DFT results

| Crystal | Symmetry | System | Functional | Remark | Result |
|---|---|---|---|---|---|
| alpha-quartz germanium dioxide | - | (0001) surface plane, 9.6 Å thick | r²SCAN | doubtful: it includes the strain energy of another functional's geometry | specific surface energy 0.62 J m⁻² |
| CsAsF6 (cesium hexafluoroarsenate) | No. 148 | (11-20) surface plane, 11.1 Å thick | GGA-PBEsol | - | electron affinity χ 4.38 eV |
| Ta2PdS6 | No. 12 | ultrathin sheet, 1L | LDA | doubtful: it includes the strain energy of another functional's geometry | formation energy -0.95 eV/atom |
| alpha-lead fluoride | - | (010) surface plane, 9.6 Å thick | GGA-PBEsol | - | specific surface energy 0.33 J m⁻² |
| BeZnSe2 | No. 156 | neutral beryllium-on-zinc antisite defect, relative to the pure elements, supercell of 36 atoms | PW91 | doubtful: it includes the strain energy of another functional's geometry | formation energy E_f -0.31 eV |
| Al2CTe | No. 160 | (11-20) surface plane, 3.6 Å thick | GGA-PBEsol | - | theoretical min. direct gap 1.600 eV |
| ordered InAs0.25P0.75 | No. 215 | - | r²SCAN | - | unit cell dimension a 5.955 angstrom |
| YInSSe2 | No. 160 | ultrathin sheet, 1L | HSE06@PBE | - | theoretical min. direct gap 2.824 eV |